LaCuSb2 in Cmcm / r2SCAN+rVV10 / spin polarization P of the electric current (P < 0 for minority spin): 0.0 % / rms Fermi velocity: 8.26 10⁵ m/s / lowest Drude plasma frequency in any crystal direction: 0.96 eV / resistivity scaling figure of merit ρ0 × λ: 23.5 10⁻¹⁶ Ω m² / ρ × λ (best axis): 15.4 10⁻¹⁶ Ω m² / highest ρλ among the transport axes: 262.0 10⁻¹⁶ Ω m²